Calculated properties

crystal, space group, system, functional, remark, result
Sc₃AsS₂, C2/m, spin-orbit: if heavy, isotropic Eliashberg theory in r2SCAN, -, "isotropic Eliashberg T_c (r2SCAN, SOC-corrected where applicable) 0.7 K"
Ga₄Cu₃NdO₁₂, Im-3, -, r2SCAN+U, 4f levels left out, theoretical absorption onset relative to the band gap 0.04 eV; birefringence at 589 nm 0.000; refractive index at 589 nm 2.99
Fe₃MnTa₂, P6₃/mmc, (20-21) slab, r²SCAN, -, surface energy per unit area 2.80 J/m2
TiCdLi₂O₄, I-42m, -, r2SCANh, -, static dielectric constant ε_0 8.1
Ta₃ScO₉, P2₁/m, -, r²SCAN, -, shear modulus μ 71 GPa; Young's modulus E 184 GPa
VZn₂BiO₆, P-1, -, r²SCAN, -, bulk modulus K 83 GPa
ZnMgTeSe, R3m, carriers: electrons, "PBEsol, with HSE06's band energies", -, "electron mobility along the highest-mobility axis (full matrix elements) 650 cm² V⁻¹ s⁻¹; basal-plane electron mobility (tetragonal, trigonal or hexagonal crystal) 650 cm² V⁻¹ s⁻¹; electron mobility along the c axis of a tetragonal, trigonal or hexagonal crystal 600 cm² V⁻¹ s⁻¹; n-type weighted mobility μ_n(m_d*/m_0)^(3/2) 41 cm² V⁻¹ s⁻¹; momentum relaxation time τ_m of electrons 62 fs; magnitude of the Seebeck coefficient at an electron concentration of 10¹⁸ cm⁻³ in that model 230 μV/K"
WTaS₄, P-6m2, -, r²SCAN, -, "minimum ħω_p over polarizations 1.06 eV; intermediate-to-maximum principal plasma frequency ratio 1; solar-weighted absorptance of a planar surface 69 %; T_vis (daylight, 10 nm thick film) 56 %; quasi-static Q_LSPR (−ε_1/ε_2) at 633 nm 0.00; reflectivity at 633 nm 31 %"